Computed values

tetragonal NiFeGaO4 (#91) by r²SCAN+U => 4p-projected electron count per Ga site in the occupied bands 0.7, Ga 4p-band center vs. VBM (occupied states) -4.30 eV, 2p-projected electron count per O site in the occupied bands 5.1, O 2p-band center vs. VBM (occupied states) -3.21 eV
monoclinic PdGeO4 (#12) by r²SCAN+rVV10 => 2p-projected electron count per O site in the occupied bands 4.8, O 2p-band center vs. VBM (occupied states) -3.10 eV
tetragonal ZrPd5As (#123) by r2SCAN => 4p-projected electron count per As site in the occupied bands 3.6, As 4p-band center vs. E_F (occupied states) -4.94 eV
orthorhombic MgTiNb (#67) by r2SCAN => 3d-projected electron count per Ti site in the occupied bands 2.9, Ti 3d-band center vs. E_F (occupied states) -1.07 eV, 4d-projected electron count per Nb site in the occupied bands 4.3, Nb 4d-band center vs. E_F (occupied states) -1.64 eV
tetragonal Cs3Pb2Br7 (#139) by r²SCAN+rVV10 => 5p-projected electron count per Cs site in the occupied bands 6.0, Cs 5p-band center vs. VBM (occupied states) -8.04 eV, 6s-projected electron count per Pb site in the occupied bands 1.9, Pb 6s-band center vs. VBM (occupied states) -6.93 eV, 6p-projected electron count per Pb site in the occupied bands 1.5, 4p-projected electron count per Br site in the occupied bands 5.6
monoclinic RuRh5B4 (#12) by r2SCAN => 4d-projected electron count per Ru site in the occupied bands 7.1, Ru 4d-band center vs. E_F (occupied states) -3.22 eV, 4d-projected electron count per Rh site in the occupied bands 8.1, Rh 4d-band center vs. E_F (occupied states) -3.23 eV, 2p-projected electron count per B site in the occupied bands 2.3, B 2p-band center vs. E_F (occupied states) -4.54 eV
Rb2(OH)I (P21/m) by r²SCAN+rVV10 => 5p-projected electron count per I site in the occupied bands 5.7, I 5p-band center vs. VBM (occupied states) -0.97 eV
monoclinic Sc2Ir2Ga3 (#12) by r2SCAN => 3d-projected electron count per Sc site in the occupied bands 1.8, Sc 3d-band center vs. E_F (occupied states) -2.39 eV, 5d-projected electron count per Ir site in the occupied bands 8.1, Ir 5d-band center vs. E_F (occupied states) -2.98 eV, 4s-projected electron count per Ga site in the occupied bands 1.1, Ga 4s-band center vs. E_F (occupied states) -7.12 eV
tetragonal RbK4Br5 (#139) by r²SCAN+rVV10 => 4p-projected electron count per Rb site in the occupied bands 6.0, Rb 4p-band center vs. VBM (occupied states) -8.57 eV, 3p-projected electron count per K site in the occupied bands 6.0, K 3p-band center vs. VBM (occupied states) -11.47 eV, 4p-projected electron count per Br site in the occupied bands 5.8, Br 4p-band center vs. VBM (occupied states) -0.47 eV
tetragonal Tl2EuP4O12 (#82) by r2SCAN => 4f-projected electron count per Eu site in the occupied bands 7.0, Eu 4f-band center vs. VBM (occupied states) -0.07 eV, 3p-projected electron count per P site in the occupied bands 0.8, P 3p-band center vs. VBM (occupied states) -9.09 eV, 2p-projected electron count per O site in the occupied bands 4.5, O 2p-band center vs. VBM (occupied states) -7.42 eV
tetragonal Ca2Ga7Ge (#115) by r2SCAN => 4s-projected electron count per Ga site in the occupied bands 1.1, Ga 4s-band center vs. E_F (occupied states) -6.93 eV, 4p-projected electron count per Ga site in the occupied bands 2.3, Ga 4p-band center vs. E_F (occupied states) -3.85 eV, 4s-projected electron count per Ge site in the occupied bands 1.4, Ge 4s-band center vs. E_F (occupied states) -8.37 eV
Hf3Zr3TiN8 (R-3m) by r2SCAN => 5d-projected electron count per Hf site in the occupied bands 2.2, Hf 5d-band center vs. E_F (occupied states) -4.70 eV, 4d-projected electron count per Zr site in the occupied bands 2.3, Zr 4d-band center vs. E_F (occupied states) -4.30 eV, 3d-projected electron count per Ti site in the occupied bands 2.2, Ti 3d-band center vs. E_F (occupied states) -4.56 eV
hexagonal Mg2Ir12P7 (#174) by r2SCAN => 5d-projected electron count per Ir site in the occupied bands 8.0, Ir 5d-band center vs. E_F (occupied states) -3.91 eV, 3p-projected electron count per P site in the occupied bands 3.5, P 3p-band center vs. E_F (occupied states) -6.58 eV
ScPd2In4 (P4/mmm) by r2SCAN => 5p-projected electron count per In site in the occupied bands 2.1, In 5p-band center vs. E_F (occupied states) -3.20 eV
monoclinic SrBiMn2O6 (#8) by r²SCAN+U => 6s-projected electron count per Bi site in the occupied bands 1.8, Bi 6s-band center vs. E_F (occupied states) -9.28 eV, 6p-projected electron count per Bi site in the occupied bands 1.3, Bi 6p-band center vs. E_F (occupied states) -4.30 eV, 3d-projected electron count per Mn site in the occupied bands 4.9, Mn 3d-band center vs. E_F (occupied states) -4.40 eV
monoclinic Y3PdAl3 (#12) by r2SCAN => 4d-projected electron count per Y site in the occupied bands 2.0, Y 4d-band center vs. E_F (occupied states) -1.53 eV, 4d-projected electron count per Pd site in the occupied bands 9.3, Pd 4d-band center vs. E_F (occupied states) -3.54 eV, 3p-projected electron count per Al site in the occupied bands 2.4, Al 3p-band center vs. E_F (occupied states) -1.88 eV
orthorhombic Ag3VSe2S2 (#35) by r²SCAN+rVV10 => 4d-projected electron count per Ag site in the occupied bands 9.7, Ag 4d-band center vs. VBM (occupied states) -4.18 eV, 3d-projected electron count per V site in the occupied bands 3.8, V 3d-band center vs. VBM (occupied states) -2.94 eV, 4p-projected electron count per Se site in the occupied bands 4.6, Se 4p-band center vs. VBM (occupied states) -3.05 eV
tetragonal KCO (#139) by r2SCAN => 3p-projected electron count per K site in the occupied bands 6.0, K 3p-band center vs. VBM (occupied states) -13.75 eV, 2p-projected electron count per C site in the occupied bands 2.5, C 2p-band center vs. VBM (occupied states) -3.88 eV, 2p-projected electron count per O site in the occupied bands 4.8, O 2p-band center vs. VBM (occupied states) -4.79 eV
Sr3Pt2Ga4 (C2/m) by r2SCAN => 5d-projected electron count per Pt site in the occupied bands 9.2, Pt 5d-band center vs. E_F (occupied states) -3.11 eV, 4s-projected electron count per Ga site in the occupied bands 1.3, Ga 4s-band center vs. E_F (occupied states) -6.34 eV, 4p-projected electron count per Ga site in the occupied bands 2.5, Ga 4p-band center vs. E_F (occupied states) -2.28 eV
tetragonal CaScIn2 (#123) by r2SCAN => 3d-projected electron count per Sc site in the occupied bands 1.8, Sc 3d-band center vs. E_F (occupied states) -1.40 eV, 5s-projected electron count per In site in the occupied bands 1.3, In 5s-band center vs. E_F (occupied states) -5.57 eV, 5p-projected electron count per In site in the occupied bands 2.6, In 5p-band center vs. E_F (occupied states) -2.08 eV
orthorhombic PdAu14Ga (#38) by r2SCAN => 4d-projected electron count per Pd site in the occupied bands 9.4, Pd 4d-band center vs. E_F (occupied states) -2.48 eV, 5d-projected electron count per Au site in the occupied bands 9.7, Au 5d-band center vs. E_F (occupied states) -4.42 eV, 4s-projected electron count per Ga site in the occupied bands 1.5, Ga 4s-band center vs. E_F (occupied states) -6.42 eV
monoclinic SrSc2Si3O10 (#11) by r2SCAN => 3d-projected electron count per Sc site in the occupied bands 1.1, Sc 3d-band center vs. VBM (occupied states) -2.76 eV, 3p-projected electron count per Si site in the occupied bands 0.9, Si 3p-band center vs. VBM (occupied states) -4.12 eV, 2p-projected electron count per O site in the occupied bands 5.1, O 2p-band center vs. VBM (occupied states) -2.42 eV
orthorhombic V6W5Ge (#71) by r2SCAN => 4p-projected electron count per Ge site in the occupied bands 3.2, Ge 4p-band center vs. E_F (occupied states) -3.93 eV
rhombohedral cobalt diperchlorate (#148) by r²SCAN+rVV10 => 3d-projected electron count per Co site in the occupied bands 7.2, Co 3d-band center vs. VBM (occupied states) -1.89 eV, 3p-projected electron count per Cl site in the occupied bands 1.4, Cl 3p-band center vs. VBM (occupied states) -8.92 eV, 2p-projected electron count per O site in the occupied bands 4.6, O 2p-band center vs. VBM (occupied states) -4.33 eV
monoclinic AgHfVO5 (#15) by r2SCAN => 2p-projected electron count per O site in the occupied bands 4.9, O 2p-band center vs. VBM (occupied states) -3.22 eV
orthorhombic Zn5GaAl2 (#71) by r2SCAN => 3p-projected electron count per Al site in the occupied bands 2.9, Al 3p-band center vs. E_F (occupied states) -4.30 eV
monoclinic La2Ag2Ga3 (#12) by r2SCAN => 4s-projected electron count per Ga site in the occupied bands 1.1, Ga 4s-band center vs. E_F (occupied states) -6.42 eV, 4p-projected electron count per Ga site in the occupied bands 2.3, Ga 4p-band center vs. E_F (occupied states) -2.52 eV
hexagonal Ta4ZnC3 (#194) by r2SCAN => 5d-projected electron count per Ta site in the occupied bands 3.9, Ta 5d-band center vs. E_F (occupied states) -3.87 eV, 3d-projected electron count per Zn site in the occupied bands 9.9, Zn 3d-band center vs. E_F (occupied states) -6.68 eV, 2p-projected electron count per C site in the occupied bands 3.4, C 2p-band center vs. E_F (occupied states) -4.91 eV
gamma′-V2O5 (Pnma) by r2SCAN => 3d-projected electron count per V site in the occupied bands 2.9, V 3d-band center vs. VBM (occupied states) -3.47 eV, 2p-projected electron count per O site in the occupied bands 4.7, O 2p-band center vs. VBM (occupied states) -2.44 eV
tetragonal Zr6Sn2O (#128) by r2SCAN => 2p-projected electron count per O site in the occupied bands 4.8, O 2p-band center vs. E_F (occupied states) -6.98 eV
La4Cu3Al (Pmm2) by r2SCAN => 5d-projected electron count per La site in the occupied bands 2.3, La 5d-band center vs. E_F (occupied states) -1.59 eV, 4f-projected electron count per La site in the occupied bands 0.1, La 4f-band center vs. E_F (occupied states) -1.30 eV, 3d-projected electron count per Cu site in the occupied bands 9.7, Cu 3d-band center vs. E_F (occupied states) -3.22 eV
Cs2TiTeS2 (Cmcm) by r²SCAN+rVV10 => 5p-projected electron count per Te site in the occupied bands 4.9, Te 5p-band center vs. VBM (occupied states) -0.98 eV, 3p-projected electron count per S site in the occupied bands 4.9, S 3p-band center vs. VBM (occupied states) -2.20 eV